First-principles data

According to transition-state theory on ωB97M-V//r2SCAN+rVV10, the reaction O-H* + Hf(MeCp)2Me(OMe) → O-Hf(MeCp)2Me* + MeOH (Hf(MeCp)2Me(OMe) = methoxo(methyl)bis(methylcyclopentadienyl)hafnium) at a full inhibitor layer of butylphosphonic acid (bound by BuPO3H2 + OH* → PC4H10O3* + H2O; 3.4 per nm²) on amorphous SiO2 with 4.1 OH per nm² (1.45 nm² cell, gas at 10 Pa) (remark: not checked against measurements; a higher saddle may lie on the way; a spectator ligand has slipped on or left its metal; an unconfirmed saddle; one patch of a glass that a learned potential made; the separated products may be too high; the slab has a lower form; with estimated vibrations) has a log10 of the net turnover frequency in s⁻¹ at 150 °C, neglecting competing reactions of -30.6, a log10 of the net turnover frequency in s⁻¹ at 250 °C, neglecting competing reactions of -25.7 and a log10 of the net turnover frequency in s⁻¹ at 350 °C, neglecting competing reactions of -22.3.